DFT results

Crystal	Space group	System	Theory	Calculated band gap Eg [eV]	measured
rhombohedral TiBaO3	#160	(0001) in-plane biaxial strain of +1.6%, no out-of-plane cell relaxation	DFT-LDA	2.17	unstrained TiBaO3 (tetragonal, P4mm): band gap 3.3 eV